compound & symmetry & system & theory & remark & result \\
\hline
MgZnSiAl2 & I4mm & - & r2SCAN & doubtful & refractive index at 193 nm 0.364 \\
Ca2ZrTiO6 & P4/mmm & - & PBEsol & - & refractive index at 193 nm 2.026; extinction coefficient at 193 nm 1.617; long-wavelength refractive index (mean over directions) 2.314 \\
K2HfHF5 & Amm2 & at 16 GPa & r2SCAN & doubtful: two programs disagree under PBEsol & refractive index at 193 nm 2.200 \\
cubic ordered ZrAuAl₀.₂₅Ga₀.₇₅ & P-43m & +3% [001] uniaxial strain & HSE06 & doubtful: two programs disagree under PBEsol & refractive index at 193 nm 1.473 \\